Sc<sub>3</sub>Se<sub>2</sub>S<sub>2</sub> (space group C2/m), +3% (001) biaxial strain
functional: vdW-DF-C09
mean density of states in a window of roughly ±0.2 eV centred on E<sub>F</sub>: 0.325 states/eV per atom

Ba<sub>2</sub>Sr<sub>2</sub>ZnCd (space group Amm2)
functional: LDA (VWN)
remark: doubtful: it includes the strain energy of another functional's geometry
E<sub>mix</sub> (ref. Ba<sub>4</sub>ZnCd and Sr<sub>4</sub>ZnCd, both Cmmm): -1.244 meV per atom

CsCdTlCl<sub>6</sub> (space group P312)
functional: DFT-PBEsol
modulus of rigidity (Hill average): 5.41 GPa
Hill Young's modulus E<sub>H</sub>: 14.51 GPa
elastic tensor component C<sub>11</sub>: 28.70 GPa
elastic tensor component C<sub>12</sub>: 15.76 GPa
elastic tensor component C<sub>13</sub>: 10.71 GPa

anti-ReO3 copper nitride, +1.5% (001) biaxial strain
functional: DFT-r2SCAN
strain energy: 5.423 meV per atom
average of the two in-plane principal stresses (tension taken as positive): 4.113 GPa

WTaMoRu (space group P4mm)
functional: DFT-PBEsol
remark: without LO-TO splitting
highest Γ-point phonon frequency: 249 1/cm

zinc oxide (space group P6<sub>3</sub>mc)
functional: DFT-r2SCAN
lowest zone-center optical phonon frequency (negative if imaginary): 30.58 1/cm

TaRuFe<sub>4</sub> (space group F-43m)
functional: AM05
net magnetic moment μ: 1.28 μB per atom

Hg2SSe (space group I-42d)
functional: DFT-r2SCAN
remark: doubtful: two programs disagree under PBEsol
cell volume per atom: 27.7 Å³/atom

K<sub>2</sub>AsF<sub>5</sub> (space group I4mm)
functional: DFT-PBEsol
computed VBM–CBM gap: 5.02 eV

Sc3Ga2N5 (space group C2/m)
functional: PET-MAD-S 1.6 (machine-learned potential)
formation energy from the elements: -1.38 eV per atom

Ni<sub>2</sub>CuAl<sub>3</sub> (space group P-3m1)
functional: DFT-PBEsol
lowest zone-center optical phonon frequency (negative if imaginary): 122.0 1/cm

BaSr<sub>3</sub>AsSbBr<sub>2</sub> (space group Pm)
functional: DFT-HSE06
remark: doubtful
conduction-band effective mass: 0.35 m_0

Sn4CGe3 (space group P-4m2)
functional: GFN1-xTB (tight binding)
cell volume per atom: 23.7 Å³/atom

MoRuNi<sub>2</sub> (space group I-4m2)
functional: MACE-MPA-0 (machine-learned potential)
formation energy from the elements: -0.03 eV per atom

ZrRu<sub>2</sub>In (space group Fm-3m)
functional: DFT-PBEsol
elastic tensor component C<sub>44</sub>: 91.66 GPa
free-carrier plasma energy averaged over all directions: 4.225 eV
ρ<sub>0λ</sub> averaged over transport directions: 9.793 10⁻¹⁶ Ω m²
Poisson's ratio (Hill): 0.324
longitudinal sound velocity v<sub>l</sub> (polycrystalline): 5.392 km s⁻¹
S-wave velocity of the polycrystalline material: 2.749 km s⁻¹

Al<sub>3</sub>B<sub>2</sub>Sb<sub>5</sub> (space group Imm2)
functional: DFT-PBEsol
lowest zone-center optical phonon frequency (negative if imaginary): 42.52 1/cm
average κ<sub>L</sub> at 300 K: 19.75 W/(m·K)
average lattice thermal conductivity of the isotopically pure crystal at 300 K: 20.33 W/(m·K)